Calculated properties

otherwise clean Si(001)-2×1 with in-plane strain ε∥ = −1.5%, reaction SiH2* → SiH* + H* (decomposition of an adsorbed fragment; the group's H moves to a surface Si atom that is two bonds from its site) bridging the two atoms of one dimer (Si and Si), 2.29 nm² slab cell | rev-vdW-DF2//r²SCAN+rVV10 (remark: r2SCAN+rVV10 missed its lab check on barriers; the path was followed in a higher electronic state) | activation barrier 1.00 eV | reverse barrier 0.81 eV